{"compound": "zinc-blende GaP", "space_group": "F-43m", "system": "Te on P's site next to a vacancy of P, charge 0, atom: Te with 4 Ga at 2.63 to 2.99 Å, part of the defect", "method": "HSE06 ΔSCF on r2SCAN geometries", "remark": "such values missed their lab check, which had only other elements; one k-point can split like atoms by about 0.3 eV", "Te 3d binding energy minus that of tellurium substituting for phosphorus in charge state +1 [eV]": -0.50}